{"compound": "AgTe2Tm", "space_group": "P-3m1", "method": "HSE06", "remark": "4f levels left out", "calculated band gap [eV]": 1.18}
{"compound": "LiNaTe", "space_group": "Pnma", "method": "G0W0 with spin-orbit coupling", "calculated band gap [eV]": 3.97}
{"compound": "Rb2AgVSe4", "space_group": "Fddd", "method": "HSE06", "calculated band gap [eV]": 1.98}
{"compound": "BaHIS", "space_group": "R3m", "method": "HSE06", "calculated band gap [eV]": 4.94}
{"compound": "Cs2Bi2ZnS5", "space_group": "Pnma", "method": "r2SCAN+rVV10", "calculated band gap [eV]": 2.00}
{"compound": "BiBrSe2Sn", "space_group": "C2/m", "method": "HSE06", "calculated band gap [eV]": 0.68}
{"compound": "As2Cs2Sn", "space_group": "Ibam", "system": "start: r²SCAN", "method": "GW (G0W0@r2SCAN)", "calculated band gap [eV]": 1.92}
{"compound": "calcium pernitride", "space_group": "C2/c", "method": "r2SCAN+rVV10", "calculated band gap [eV]": 0.00}
{"compound": "IMoS", "space_group": "F-43m", "method": "HSE06", "calculated band gap [eV]": 1.70}
{"compound": "AuBiAs6P8", "space_group": "Pnma", "method": "r2SCAN", "calculated band gap [eV]": 1.26}
{"compound": "rubidium stannate", "space_group": "Cmc21", "method": "HSE06", "calculated band gap [eV]": 3.85}
{"compound": "BrNaPbSe", "space_group": "P4/nmm", "method": "HSE06", "calculated band gap [eV]": 1.55}
{"compound": "BCN", "space_group": "P3m1", "method": "HSE06", "calculated band gap [eV]": 5.32}
{"compound": "YInSe", "space_group": "P4/nmm", "method": "r2SCAN+rVV10", "calculated band gap [eV]": 0.00}
{"compound": "AsPPd", "space_group": "C2", "method": "HSE06", "calculated band gap [eV]": 0.87, "observed": "AsPPd (phase not stated): band gap = 0.45 eV (ceramic, thermal gap, from data above 550 K, resistivity vs temperature)"}
{"compound": "AlO3Rh", "space_group": "R3m", "method": "DD-r2SCANH with spin-orbit coupling", "calculated band gap [eV]": 4.10}
{"compound": "SrHF", "space_group": "P-62m", "method": "HSE06", "calculated band gap [eV]": 4.91}
{"compound": "ClLaO2Pd", "space_group": "Pnma", "method": "r2SCAN", "calculated band gap [eV]": 0.75}
{"compound": "RbLi3Cl4", "space_group": "Pmmm", "method": "r2SCAN+rVV10", "calculated band gap [eV]": 5.49}
{"compound": "potassium diiodoargentate(I)", "space_group": "I4/mcm", "method": "HSE06", "calculated band gap [eV]": 3.68}
{"compound": "Cl3I3Sb2", "space_group": "R3", "method": "HSE06", "calculated band gap [eV]": 3.31}
{"compound": "La2CdSnO6", "space_group": "P21/c", "method": "HSE06", "calculated band gap [eV]": 4.20}
{"compound": "B8Ca6La6O27", "space_group": "P-62m", "method": "r2SCAN", "calculated band gap [eV]": 4.81}
{"compound": "pentaniobium trisilicide", "space_group": "I4/mcm", "method": "r2SCAN", "calculated band gap [eV]": 0.00, "observed": "band gap = 0 eV (metallic, no gap)"}